Computed values

[PET-OMat-S (machine-learned potential)] Sc2CoPt3Ag2 (Fmmm) (remark: doubtful: the cell and its end members may not have kept one structure): mixing energy relative to ScPt2Ag and ScCo2Ag in the P4/mmm structure = 3.396 meV/atom